First-principles data

5-fold site on the GaF3(01-12) surface, reaction Ga* + F* + Hhfac(g) → Ga(hfac)* + HF(g) at a top Ga atom (originally bonded to 5 F), surface unit cell of 2.01 nm² by HSE06-D3(BJ)//r2SCAN+rVV10 (remark: not checked against measurements) => reaction energy of the ligand's uptake -0.70 eV
bare a-Al2O3 slab, reaction Al(OCH3)2* + CH3OH(g) → Al(OCH3)3* + H* (on O) at a top Al atom (originally bonded to 3 O), surface unit cell of 1.11 nm² by r2SCAN+rVV10 (remark: not checked against measurements; one patch of a glass that a learned potential made) => reaction energy of the ligand's uptake -0.93 eV
α-AlF3 (11-20), reaction Al* + CO(g) → Al(CO)* at a top Al atom (originally bonded to 5 F), surface unit cell of 1.39 nm² by HSE06-D3(BJ)//r2SCAN+rVV10 (remark: not checked against measurements) => reaction energy of the ligand's uptake -0.77 eV
InF3 (01-12), reaction In(acac)2* + F* + Sn(acac)2(g) → In(acac)3* + SnF(acac)(g) at a top In atom (originally bonded to 6 F), surface unit cell of 1.17 nm² by RPBE//r2SCAN+rVV10 (remark: not checked against measurements; a state may be metastable; crowded by its periodic images) => reaction energy of the ligand's uptake 1.62 eV